1. free-standing (111) slab of nonpolar orthorhombic (Pbcn) Hf0.5Zr0.5O2 with 8 cation layers, pristine surface, alternating planes of hafnium and zirconium, indexed using lattice parameters 4.9, 5.7 and 5.2 Å: one-shot HSE06 on r2SCAN+rVV10 orbitals and geometries (remark: not checked against measurements) energy of the crystal that it was cut from relative to the bulk monoclinic (P21/c) phase 82.2 meV per cation